Calculated properties

* FeBr2, sheet, +3% biaxial strain in its plane: GGA-PBEsol density of states N(E) averaged over approximately E$_F$ ± 0.2 eV 0.990 states/eV per atom, spin polarisation in the vicinity of the Fermi level -100 %, largest on-site spin moment 3.466 μ_B, strain energy 9.942 meV per atom, average in-plane stress (tensile positive) 1.350 N/m
* zirconium orthosilicate in F-43m, -1% equibiaxial strain in (110): rigid-ion Morse (force field) strain energy 1.638 meV per atom, mean in-plane stress (negative in compression) -1.057 GPa
* OsFeNi6 in C2/m: GGA-PBE E$_{form}$ 0.0 eV/atom
* NbCoCu intermetallic in Imma, under uniaxial strain of +1.2% in the [001] direction: GGA-PBEsol unit cell dimension a 4.643 Å, b lattice parameter 4.832 Å, c 6.836 Å, calculated density 9.328 g/cm3, average nearest-neighbor distance ⟨d$_{NN}$⟩ 2.490 Å, shortest bond length from Cu to its first coordination sphere 2.322 Å
* ordered Ba$_{0.5}$Sr$_{0.5}$GeO$_3$ in P4/mmm: rigid-ion Morse (force field) elastic modulus C$_{44}$ 156.5 GPa, Poisson's ratio (Voigt–Reuss–Hill average) 0.278, v$_L$ (polycrystal) 7.021 km s⁻¹, speed of sound (shear waves, polycrystal) 3.892 km s⁻¹, Debye temperature from elastic constants 569.9 K
* silver metaphosphate in R3m: rSCAN m$_h$* (harmonic average over directions) 2.921 m_e
* manganese phosphorus trisulfide in C2/m, +1% equibiaxial strain in (001): r²SCAN magnetic moment 0.0 μB/atom
* CoNi$_3$Ge$_4$ (cobalt nickel germanide) in R3, cell parameters taken from CoNi$_3$Si$_4$: GGA-PBEsol DOS at the Fermi level 0.393 states/eV per atom